Computed values

## Ta3NbMo2 (space group P4/mmm, no. 123)
DFT (PBEsol) results
C33: 331.4 GPa
C44: 56.35 GPa
Poisson's ratio (Hill): 0.363
longitudinal sound velocity vl (polycrystalline): 4.806 km s⁻¹
shear sound speed (polycrystalline): 2.227 km s⁻¹
Debye temperature from elastic wave velocities: 292.0 K